First-principles data

crystal, system, theory, remark, insertion energy of the intact molecule from the gas phase to a site beside the bond in the empty glass [eV]
GeSe in the amorphous state, "reaction Ge-Ge + HF → Ge-F + H-Ge of one molecule with one Ge-Ge bond, representative site, bond length 2.53 Å, first shell of attacked Ge: 2 Se + 2 Ge, first shell of leaving Ge: 2 Se + 2 Ge at 95°, 108°, 139° to the bond", PBE0-D3(BJ) on r²SCAN+rVV10 geometries, not checked against measurements; a learned potential made the glass, -0.19